Compound  Symmetry  Case  Method  Remark  Result
Ni5Cu3In4  P2/m  Al substituting for In (next to 3 Cu and 7 Ni), 1 in 8  DFT-HSE06  -  density of states within about 0.4 eV of the Fermi level 0.357 states/eV per atom
Cs2AgCuBr6  I4/mmm  Ba substituting for Cs, 12.5% Ba  DFT-HSE06  doubtful: the k-mesh, or the interpolation on it, may be too coarse  theoretical widest gap near the Fermi level 1.835 eV
(0 0 1) AgAuTe surface  C2/m, #12  slab thickness = 5.6 Å  DFT-r2SCAN  -  ionization energy 5.38 eV
Y2Rh3Si  R-3m  -  DFT-HSE06  -  density of states within about 0.4 eV of the Fermi level 0.400 states/eV per atom
PtAu  P4/nmm, #129  neutral V_Au, gold-rich, 36 atoms/cell  SevenNet-l3i5 (machine-learned potential)  -  defect formation energy 0.55 eV
Cd5ZnTe6  Pm, #6  neutral V_Cd (site 4 of 5), 24-atom supercell, elemental reference states  PET-OMat-S (machine-learned potential)  -  defect formation energy 2.44 eV
(1 0 0) ZrGaSe surface  P4/nmm, #129  slab thickness = 3.7 Å  DFT-r2SCAN  -  work function 4.56 eV
Zr6AuAg  I4/mmm, #139  neutral V_Au, 32-atom host supercell  DFT-HSE06  -  density of states within about 0.4 eV of the Fermi level 0.682 states/eV per atom